Calculated properties

With r²SCAN+D3(BJ)-ATM, we obtain for trigonal CuScS2 (space group P3m1, No. 156) a lowest optical phonon at the zone centre (negative if imaginary) of 103.5 cm⁻¹, a mean electronic relative permittivity of 9.416 and a long-wavelength refractive index (mean over directions) of 3.069.
Calculations on tetragonal Al2RhFe (space group P4/mmm, No. 123) with MACE-MPA-0 (machine-learned potential) yield a lowest optical phonon at the zone centre (negative if imaginary) of 152.0 cm⁻¹.
With PBEsol, we obtain for hexagonal GaAu2Ti (space group P63/mmc, No. 194) a lowest optical phonon at the zone centre (negative if imaginary) of 44.96 cm⁻¹.
Calculations on monoclinic SrBaGe4As4 (space group P2/m, No. 10) with vdW-DF3-opt1 yield a lowest optical phonon at the zone centre (negative if imaginary) of 30.86 cm⁻¹.
Calculations on NbCoCu4 (space group F-43m) with r2SCAN yield a lowest optical phonon at the zone centre (negative if imaginary) of 81.00 cm⁻¹.
Calculations on half-Heusler TiPtGe (space group F-43m) (+3% biaxial strain in the (110) plane, other dimensions held) with PBEsol yield a lowest optical phonon at the zone centre (negative if imaginary) of 171.8 cm⁻¹, a mean electronic relative permittivity of 20.50 and a long-wavelength refractive index (mean over directions) of 4.527.
Calculations on cubic InIrBe4 (space group F-43m, No. 216) with PBEsol yield a lowest optical phonon at the zone centre (negative if imaginary) of 168.2 cm⁻¹, a mean lattice thermal conductivity at 300 K of 9.823 W/(m K) and a mean lattice thermal conductivity at 300 K with a single isotope of each element of 9.853 W/(m K).
With HSEsol, we obtain for Sr2NbO4 (space group I4/mmm) (-1% uniaxial strain along [110]) a lowest optical phonon at the zone centre (negative if imaginary) of 89.67 cm⁻¹.